Within PBEsol, AgPdO3 (Cmmm) is found to have a ratio of O(p) PDOS to total DOS at E_F of 55 %.
Within r2SCAN, TlAgCa2O4 (Cmmm) is found to have a ratio of O(p) PDOS to total DOS at E_F of 59 %.